- PtNb2Te6 (C2/m), sheet, 2 layers: BEEF-vdW mean density of states in a window of roughly ±0.2 eV centred on E_F 0.273 states/eV per atom
- Y₃MnAl₃Si₂ (P-62m, hexagonal): HSE06 (remark: not the ground state) mean density of states in a window of roughly ±0.2 eV centred on E_F 0.318 states/eV per atom, degree of spin polarisation around E_F 8.64 %, largest atomic spin magnetic moment 3.620 μ_B
- YNi2Cu4, (101) film, about 8 Å thick (on the ordered crystal's own axes), with Au for the outermost Cu: r²SCAN mean density of states in a window of roughly ±0.2 eV centred on E_F 0.601 states/eV per atom
- V₃Fe₂ (P4/mmm, tetragonal): LDA mean density of states in a window of roughly ±0.2 eV centred on E_F 1.188 states/eV per atom, degree of spin polarisation around E_F 42.84 %, largest atomic spin magnetic moment 1.067 μ_B
- IrRh₄ (I4/m, tetragonal): EV93 mean density of states in a window of roughly ±0.2 eV centred on E_F 1.274 states/eV per atom
- YScAuAg (F-43m, cubic), (110) facet, 9.8 Å film: HSE06 mean density of states in a window of roughly ±0.2 eV centred on E_F 0.684 states/eV per atom
- Ti4C3Bi (R-3m): r²SCAN mean density of states in a window of roughly ±0.2 eV centred on E_F 0.675 states/eV per atom
- Ti2VC (P63/mmc), (11-20) surface, 7.3 Å film: r2SCAN+rVV10 mean density of states in a window of roughly ±0.2 eV centred on E_F 0.658 states/eV per atom
- YPdZn (P-62m), (10-10) surface, 18.7 Å film: r2SCAN+D3(BJ) mean density of states in a window of roughly ±0.2 eV centred on E_F 0.698 states/eV per atom
- VRhAs (Pnma, orthorhombic), (100) facet, 6.0 Å film: r²SCAN (remark: doubtful: this method may have relaxed the cell to another structure than the given one) mean density of states in a window of roughly ±0.2 eV centred on E_F 0.512 states/eV per atom, degree of spin polarisation around E_F 20.25 %, largest atomic spin magnetic moment 1.984 μ_B
- orthorhombic copper germanium selenide (Imm2, orthorhombic), (010) facet, 11.7 Å film: r²SCAN mean density of states in a window of roughly ±0.2 eV centred on E_F 0.102 states/eV per atom
- W₃MoC₄ (Imm2, orthorhombic): WC mean density of states in a window of roughly ±0.2 eV centred on E_F 0.167 states/eV per atom
- ScTaGa (P4/nmm, tetragonal), (001) facet, 14.9 Å film: HSE06 (remark: doubtful) mean density of states in a window of roughly ±0.2 eV centred on E_F 0.341 states/eV per atom
- Pt₂Al (Pnma, orthorhombic), (100) facet, 5.4 Å film: r²SCAN mean density of states in a window of roughly ±0.2 eV centred on E_F 0.543 states/eV per atom
- VMo₆ (R-3m, rhombohedral), (10-11) facet, 11.2 Å film: PBEsol mean density of states in a window of roughly ±0.2 eV centred on E_F 0.670 states/eV per atom
- BaIrIn₂ (R3m, rhombohedral), (11-20) facet, 9.3 Å film: r2SCAN+SOC mean density of states in a window of roughly ±0.2 eV centred on E_F 0.770 states/eV per atom
- LaAlGe₂ (Cmcm, orthorhombic), (001) facet, 7.1 Å film: PBEsol (remark: doubtful) mean density of states in a window of roughly ±0.2 eV centred on E_F 0.354 states/eV per atom
- Pd₂AuAgSn₄ (P-3m1, trigonal), (10-10) facet, 10.8 Å film: HSE06 mean density of states in a window of roughly ±0.2 eV centred on E_F 0.395 states/eV per atom
- CaPd₂InGa, thin film exposing the (100) face, about 9 Å thick (on the ordered crystal's own axes), with Si for the outermost Ga: rev-vdW-DF2 mean density of states in a window of roughly ±0.2 eV centred on E_F 0.509 states/eV per atom
- ScHf₃C₂S₂ (P3m1, trigonal), (11-20) facet, 8.4 Å film: HSEsol mean density of states in a window of roughly ±0.2 eV centred on E_F 0.311 states/eV per atom
- Au₂Sn₃ (R-3c, rhombohedral): HSE06 mean density of states in a window of roughly ±0.2 eV centred on E_F 0.358 states/eV per atom
- Mg3AuAg2, (101) film, about 9 Å thick ({310} on the underlying cubic axes), with Li for the outermost Ag: r²SCAN mean density of states in a window of roughly ±0.2 eV centred on E_F 0.386 states/eV per atom
- MnAsSe₄ (C2/m, monoclinic), freestanding sheet, 1 layer: HSE06 mean density of states in a window of roughly ±0.2 eV centred on E_F 0.242 states/eV per atom, degree of spin polarisation around E_F 7.41 %, largest atomic spin magnetic moment 3.597 μ_B
- Ru₃Ir₂Ni (P3m1, trigonal): r2SCAN+rVV10 mean density of states in a window of roughly ±0.2 eV centred on E_F 1.013 states/eV per atom
- germanium telluride (P3m1, trigonal): MS0 mean density of states in a window of roughly ±0.2 eV centred on E_F 0.118 states/eV per atom
- TiTa2Ru5Al2 (P4/mmm), (110) surface, 8.7 Å film: HISS mean density of states in a window of roughly ±0.2 eV centred on E_F 0.446 states/eV per atom
- YHfIr₂ (P4/mmm, tetragonal): r²SCAN mean density of states in a window of roughly ±0.2 eV centred on E_F 0.557 states/eV per atom, average v_F 4.012 10⁵ m/s
- Zr₂Sn (P4/nmm, tetragonal), (100) facet, 6.1 Å film: PBEsol mean density of states in a window of roughly ±0.2 eV centred on E_F 1.438 states/eV per atom
- CaYSeS (R3m, rhombohedral): HISS mean density of states in a window of roughly ±0.2 eV centred on E_F 0.304 states/eV per atom, average v_F 7.099 10⁵ m/s
- Ta₁₁W (Cmmm, orthorhombic), (010) facet, 13.9 Å film: HSE06 mean density of states in a window of roughly ±0.2 eV centred on E_F 0.997 states/eV per atom
- TaCo (Cmcm, orthorhombic), (010) facet, 4.1 Å film: r2SCAN+rVV10 mean density of states in a window of roughly ±0.2 eV centred on E_F 1.346 states/eV per atom
- L10 VPt, (101) facet, 15.4 Å film: LDA mean density of states in a window of roughly ±0.2 eV centred on E_F 0.942 states/eV per atom